First-principles data

Compound, System, Method, Remark, Result
gaseous MgCl(SMe), name: chloro(methanethiolato)magnesium, PBE0-D3(BJ)//ωB97X-D3(BJ), not checked against measurements, vertical ionisation energy (VIE) 8.98 eV; adiabatic ionization potential 8.72 eV; E(neutral) − E(anion) with both at the neutral equilibrium geometry 0.36 eV; adiabatic electron affinity Eea 1.07 eV; anion VDE 1.73 eV
gaseous AsOF, name: fluorooxoarsenic, ωB97M-V//ωB97X-D3(BJ), not checked against measurements, vertical ionisation energy (VIE) 11.62 eV; adiabatic ionization potential 11.24 eV; E(neutral) − E(anion) with both at the neutral equilibrium geometry 1.04 eV; adiabatic electron affinity Eea 1.29 eV; anion VDE 1.48 eV
gaseous GeH3Cl, name: chlorogermane, CCSD(T)//ωB97X-D3(BJ), -, vertical ionisation energy (VIE) 11.37 eV
gaseous GeCl3(OAc), name: (acetato)trichlorogermane, ωB97M-V//ωB97X-D3(BJ), not checked against measurements, vertical ionisation energy (VIE) 10.83 eV; adiabatic ionization potential 10.09 eV; E(neutral) − E(anion) with both at the neutral equilibrium geometry 0.21 eV; adiabatic electron affinity Eea 1.85 eV; anion VDE 3.63 eV
gaseous RuCpMe(CO)2, name: dicarbonyl(cyclopentadienyl)(methyl)ruthenium, r²SCAN-D4//ωB97X-D3(BJ), not checked against measurements, vertical ionisation energy (VIE) 8.11 eV; adiabatic ionization potential 7.81 eV; adiabatic electron affinity Eea 0.36 eV; anion VDE 1.11 eV
gaseous SiH(NiPr2), name: (diisopropylamido)hydridosilicon, ωB97M-V//ωB97X-D3(BJ), not checked against measurements, vertical ionisation energy (VIE) 8.22 eV; adiabatic ionization potential 7.74 eV
gaseous TiCl3(O2CH), name: trichloro(formato)titanium, ωB97M-V//ωB97X-D3(BJ), not checked against measurements, vertical ionisation energy (VIE) 11.41 eV; adiabatic ionization energy (AIE) including structural rearrangement of the cation 10.61 eV; E(neutral) − E(anion) with both at the neutral equilibrium geometry 2.50 eV; adiabatic electron affinity Eea 3.07 eV; anion VDE 3.54 eV
gaseous RuI(CO)4, name: tetracarbonyliodoruthenium, PBE0-D3(BJ)//ωB97X-D3(BJ), not checked against measurements, vertical ionisation energy (VIE) 7.73 eV; adiabatic ionization potential 7.53 eV; adiabatic electron affinity Eea 2.80 eV
gaseous C4F10, name: decafluorobutane, B2GP-PLYP-D3(BJ)//ωB97X-D3(BJ), -, vertical ionisation energy (VIE) 13.03 eV; adiabatic ionization potential 12.13 eV
gaseous Mo(SiMe3)F5, name: pentafluoro(trimethylsilyl)molybdenum, r²SCAN-D4//ωB97X-D3(BJ), not checked against measurements; the neutral has a lower form, vertical ionisation energy (VIE) 9.19 eV; adiabatic ionization energy (AIE) including structural rearrangement of the cation 6.43 eV; E(neutral) − E(anion) with both at the neutral equilibrium geometry 2.03 eV
gaseous PBr3, name: phosphorus tribromide, B2GP-PLYP-D3(BJ)//ωB97X-D3(BJ), -, vertical ionisation energy (VIE) 9.77 eV
gaseous CF3SH, name: trifluoromethanethiol, B2GP-PLYP-D3(BJ)//ωB97X-D3(BJ), -, vertical ionisation energy (VIE) 10.90 eV; adiabatic ionization potential 10.59 eV
gaseous SiFCl2I, name: dichlorofluoroiodosilane, r²SCAN-D4//ωB97X-D3(BJ), this method's mean absolute error is over its lab check's limit, vertical ionisation energy (VIE) 10.07 eV
gaseous Ta(OEt)2, name: diethoxotantalum, PBE0-D3(BJ)//ωB97X-D3(BJ), not checked against measurements; a ground state's spin is unsure, vertical ionisation energy (VIE) 6.48 eV; adiabatic ionization potential 6.30 eV; E(neutral) − E(anion) with both at the neutral equilibrium geometry 0.32 eV; adiabatic electron affinity Eea 0.41 eV; anion VDE 0.44 eV
gaseous BCl2I, name: dichloroiodoborane, r²SCAN-D4//ωB97X-D3(BJ), this method's mean absolute error is over its lab check's limit, vertical ionisation energy (VIE) 9.75 eV
gaseous MoOFCl, name: chlorofluorooxomolybdenum, ωB97M-V//ωB97X-D3(BJ), not checked against measurements, vertical ionisation energy (VIE) 9.86 eV; adiabatic ionization potential 9.48 eV; E(neutral) − E(anion) with both at the neutral equilibrium geometry 1.85 eV; adiabatic electron affinity Eea 1.97 eV; anion VDE 2.05 eV